Task: estimate the SCAN result for SiPb (Pm-3m) (remark: doubtful).
Answer: Fermi velocity averaged over the Fermi surface 13.00 10⁵ m/s and energy per atom referenced to the I-4m2 structure 114.4 meV per atom

Task: estimate the DFT (LDA) result for LuIn3 (Pm-3m) (-3.6% biaxial strain in the (001) plane, other dimensions held) (remark: doubtful).
Answer: Fermi velocity averaged over the Fermi surface 6.853 10⁵ m/s

Q: What does DFT-PBE give for hcp cobalt (biaxially strained by +2% in the (0001) plane) (remark: doubtful)?
A: The Fermi velocity averaged over the Fermi surface is 3.426 10⁵ m/s.

Task: estimate the DFT-PBE result for rhombohedral NbW (R-3m, #166) (remark: doubtful).
Answer: Fermi velocity averaged over the Fermi surface 4.728 10⁵ m/s

Task: estimate the DFT-PBE result for B2 AuZn (Pm-3m) (remark: doubtful).
Answer: Fermi velocity averaged over the Fermi surface 15.88 10⁵ m/s

Q: What does DFT (r2SCAN) give for B2 PdCu (Pm-3m, #221) (under 12 GPa)?
A: The Fermi velocity averaged over the Fermi surface is 4.374 10⁵ m/s.

Q: What does DFT-PBE give for hexagonal ordered Hf0.5Zr0.5N (P-6m2, #187) (remark: doubtful)?
A: The Fermi velocity averaged over the Fermi surface is 4.716 10⁵ m/s.

Task: estimate the DFT-PBEsol result for hexagonal AlZr (P-6m2, #187) (remark: doubtful).
Answer: Fermi velocity averaged over the Fermi surface 3.614 10⁵ m/s

Q: What does DFT-PBEsol give for orthorhombic Hf2NiCu (Amm2, #38) (biaxially strained by +0.8% in the (010) plane)?
A: The Fermi velocity averaged over the Fermi surface is 2.144 10⁵ m/s and the strain energy per atom is 1.247 meV per atom.

Task: estimate the DFT-PBEsol result for rocksalt niobium mononitride.
Answer: Fermi velocity averaged over the Fermi surface 8.960 10⁵ m/s

Q: What does PBE+D3(BJ) give for hexagonal Ag2Hg (P-6m2, #187) (remark: doubtful)?
A: The Fermi velocity averaged over the Fermi surface is 12.45 10⁵ m/s.

Task: estimate the RPBE result for monoclinic HfNb3 (P2/m, #10) (remark: doubtful).
Answer: Fermi velocity averaged over the Fermi surface 3.534 10⁵ m/s

Q: What does rev-vdW-DF2 give for 1T-TiSe2 (P-3m1) (-1% biaxial strain in the (0001) plane)?
A: The Fermi velocity averaged over the Fermi surface is 3.965 10⁵ m/s, the strain energy per atom is 2.105 meV per atom and the average of the two in-plane principal stresses (tension taken as positive) is -1.335 GPa.

Measurements on Ag (Fm-3m) find a shear modulus of 30.3 GPa (293 K, isotropic aggregate), a Young's modulus of 83 GPa (fcc), a C11 of 124 GPa (fcc, 298 K), a C12 of 90 GPa (fcc, single crystal) and a C44 of 46 GPa (single crystal, 300 K).
Task: estimate the LAK result for elemental silver.
Answer: Fermi velocity averaged over the Fermi surface 14.45 10⁵ m/s, arithmetic mean of the Voigt and Reuss shear moduli 26.26 GPa, E_VRH 70.84 GPa, elastic stiffness constant C11 96.68 GPa, elastic stiffness constant C12 68.75 GPa and elastic stiffness constant C44 40.04 GPa

Q: What does LAK give for tetragonal LaSn2Pb (P4/mmm, #123) (remark: doubtful)?
A: The Fermi velocity averaged over the Fermi surface is 6.138 10⁵ m/s.

Task: estimate the DFT-PBEsol result for L10 NiCu.
Answer: Fermi velocity averaged over the Fermi surface 2.929 10⁵ m/s, direction-averaged Drude plasma frequency 5.841 eV, free-carrier plasma energy in the ab plane 6.106 eV, unscreened plasma frequency along c 5.271 eV, orientation-averaged ρλ product 6.636 10⁻¹⁶ Ω m² and in-plane ρλ product 5.887 10⁻¹⁶ Ω m²

Q: What does DFT (r2SCAN) give for β-nickel hydride?
A: The Fermi velocity averaged over the Fermi surface is 4.454 10⁵ m/s.

Task: estimate the WC result for rhombohedral InAlNSb (R3m, #160) (remark: doubtful).
Answer: Fermi velocity averaged over the Fermi surface 3.980 10⁵ m/s

Task: estimate the DFT-PBE result for beta-cobalt aluminide (remark: doubtful).
Answer: Fermi velocity averaged over the Fermi surface 2.776 10⁵ m/s

Q: What does rev-vdW-DF2 give for 1T-germanium diselenide (lattice fixed to that of SnSe2)?
A: The Fermi velocity averaged over the Fermi surface is 3.139 10⁵ m/s.

Q: What does DFT-PBE give for titanium mononitride (remark: doubtful)?
A: The Fermi velocity averaged over the Fermi surface is 7.024 10⁵ m/s.

Q: What does DFT-PBEsol give for tetragonal titanium monosilicide (P4/nmm, #129) (remark: doubtful)?
A: The Fermi velocity averaged over the Fermi surface is 2.665 10⁵ m/s.

Q: What does DFT (r2SCAN) give for AuCu3-type LaPb3 (remark: doubtful)?
A: The Fermi velocity averaged over the Fermi surface is 5.751 10⁵ m/s.

Q: What does TPSS give for tetragonal ordered AlAs0.5Sb0.5 (P4/mmm, #123) (under 1 GPa) (remark: doubtful)?
A: The Fermi velocity averaged over the Fermi surface is 6.171 10⁵ m/s.